DFT results

formula & system & functional & remark & result & measured \\
\hline
CuGaSe2(110) deposited on Bi2GeO5(110) & - & r²SCAN+rVV10 & - & work of separation 0.84 J/m²; shortest distance across 1.86 Å; interface dipole 1.77 eV & - \\
BaMgF4(010) deposited on SnO2(100) & - & r²SCAN+rVV10 & - & work of separation 0.39 J/m²; shortest distance across 2.26 Å; interface dipole -0.79 eV & - \\
ErSb on α-Ga2O3(0001) & - & r²SCAN with HSE06 band edges & this method failed its lab check; 4f levels left out & electron barrier -0.12 eV; hole barrier 4.75 eV & - \\
HfSiS(001) contact on GdTaO4(11-1) & - & r²SCAN+rVV10 with HSE06 band edges & this method failed a lab check: a barrier's change between two metals on one substrate; 4f levels left out & electron barrier 2.05 eV; hole barrier 3.55 eV & - \\
diamond(100) covered by Ti & - & r²SCAN & - & interface energy 1.85 J/m² & - \\
Rb2S(111) deposited on YOF(0001) & - & r²SCAN+rVV10 & - & work of separation 0.21 J/m²; shortest distance across 2.73 Å; interface dipole -0.53 eV & - \\
Ge(110) covered by Eu & - & r²SCAN & - & interface energy -2.02 J/m² & - \\
LaCu2 on Ge(001) & - & r²SCAN with HSE06 band edges & this method failed its lab check & electron barrier 0.31 eV; hole barrier 0.34 eV & - \\
a-BO1.09N0.27/Ge & - & r²SCAN & a learned potential made the glass; this method failed its lab check & insulator density 1.680 g/cm³; insulator's optical permittivity 2.234 & - \\
substitutional Sn on the Si site at the MoSi2(110)/Si(001) interface & 1.12×10¹⁴ atoms/cm² & r²SCAN & an idealized interface; this method failed its lab check & energy relative to the main interface site (in place of Si, in the interior of Si) 0.41 eV; energy relative to the main interface site (in place of Si, in the seventh atomic layer of Si) 0.37 eV; energy relative to the main interface site (in place of Si, in the third atomic layer of Si) 0.07 eV; energy relative to the main interface site (in place of Si, in the second atomic layer of Si) 0.09 eV; energy relative to the main interface site (in place of Si, in the first atomic layer of Si) 0.00 eV; energy relative to the main interface site (in place of Si, in the interior of MoSi2) 1.83 eV & - \\
In0.0625Al0.8125Ga0.125As/MgS heterojunction grown on Ge(110) & - & HSE06+SOC & this method failed a lab check: barrier for electrons & electron barrier from the first layer into the second 0.218 eV & - \\
LaPb3(100) contact on HfO2(001) (Pbca) & - & r²SCAN+rVV10 with HSE06 band edges & this method failed a lab check: a barrier's change between two metals on one substrate & electron barrier 1.20 eV; hole barrier 4.81 eV & - \\
a-Al2O3/InGaSb2 & - & r²SCAN with hybrid band edges & a learned potential made the glass; this method failed its lab check & electron barrier 3.011 eV; hole barrier 4.119 eV & - \\
tetragonal GeO2(100) deposited on Rb2HgO2(001) & - & r²SCAN+rVV10 & - & work of separation 0.37 J/m²; shortest distance across 3.07 Å; interface dipole 2.63 eV & - \\
BaPd(010) deposited on tetragonal BaTiO3(100) & - & r²SCAN+rVV10 & - & shortest distance across 2.70 Å; interface dipole -2.05 eV & - \\
I-42d CuGaSe2(110) on F-43m ZnSe(110) & - & r²SCAN+rVV10 with dielectric-dependent hybrid r²SCAN band edges & - & valence offset (film less substrate) 1.04 eV & the interface of ZnSe with CuGaSe2 (chalcopyrite): valence band offset = 0.6 eV (in size, XPS) \\
LaOS(110) deposited on Sr2PdO3(001) & - & r²SCAN+rVV10 & - & work of separation 0.83 J/m²; shortest distance across 2.31 Å; interface dipole 0.68 eV & - \\
NbP(103) deposited on FeAs2(010) & - & r²SCAN+rVV10 & - & shortest distance across 2.29 Å; interface dipole 0.03 eV & - \\
RuAl(110) on top of O-terminated delafossite-structured PtCoO2(01−11) & - & r²SCAN+rVV10 & - & spacing 1.46 Å & - \\
C54-TiSi2(010) contact on Si(001) with B_Si at the interface & 1.35×10¹⁴ atoms/cm² & HSE06 & another sort of site lies lower; an idealized interface; the same calculation in r2SCAN failed its lab check & electron barrier 0.62 eV; hole barrier 0.53 eV & - \\
largely disordered AlPt on a-ZrO2, with 2 O/nm² at the interface & - & r²SCAN & a learned potential made the glass; this method failed its lab check & effective work function 3.873 eV & - \\
InGaP2(100) [zincblende (110)] grown on AlInP2(112) [zincblende (110)], lattice match 4 & - & r²SCAN+rVV10 & not checked against measurements & valence offset (film less substrate) 0.27 eV; conduction offset (film less substrate) -0.15 eV & - \\
Zr3Si(110) deposited on Pt2Si(112) & - & r²SCAN+rVV10 & - & work of separation 4.18 J/m²; shortest distance across 2.65 Å; contact potential -1.52 eV & - \\
trigonal Si3N4(10-10) grown on CuBSe2(101) & - & r²SCAN+rVV10 with HSE06 band edges & - & valence offset (film less substrate) -0.86 eV; conduction offset (film less substrate) 2.94 eV & - \\
I-42d AgGaS2(103) on I-42d CuInS2(103), fit 2 & - & r²SCAN+rVV10 with HSE06 band edges & not checked against measurements & valence offset (film less substrate) -0.49 eV; conduction offset (film less substrate) 0.59 eV & - \\
P41212 TeO2(100) on Pbcn MgNb2O6(110) & - & r²SCAN+rVV10 & - & work of separation 1.12 J/m²; shortest distance across 1.99 Å; interface dipole -0.55 eV & - \\
Cu(001) on top of BaO-terminated cubic perovskite-structured BaTiO3(001) & - & r²SCAN+rVV10 & this method failed a lab check: a work of adhesion's change between two substrates & work of separation 0.57 J/m²; work of adhesion (at most twice the metal's surface energy) 0.57 J/m²; contact angle 136 degrees & - \\
P4/nmm LaOF(100) on Fm-3m Ni(110) & - & r²SCAN+rVV10 & this method missed its lab check & static permittivity of the film along the normal 15.0 & - \\
amorphous SiO2/largely crystalline HfO2 with an oxide layer of 75% Pm and 25% W & - & r²SCAN with HSE06's opening & a learned potential made the glass; 4f levels left out & calculated slab gap 4.321 eV & - \\
a-SiO2/largely crystalline HfO2 with a mixed ScO_x–BeO_x layer (75% Sc, 25% Be) & - & r²SCAN & a learned potential made the glass & threshold shift -0.103 V; added thickness 1.836 Å; energy per cation from its crystalline oxide 0.249 eV & - \\
largely disordered LuW on a-Al2O3 & - & r²SCAN & a learned potential made the glass; this method failed its lab check & effective work function 3.547 eV & - \\
InGaAs (43.75% In)/In0.5625Al0.4375As0.875Sb0.125 heterojunction grown on InP(110) & - & HSE06+SOC & - & electron barrier from the first layer into the second 0.454 eV; hole barrier from the first layer into the second -0.006 eV; calculated first layer's gap 0.601 eV; calculated second layer's gap 1.049 eV & - \\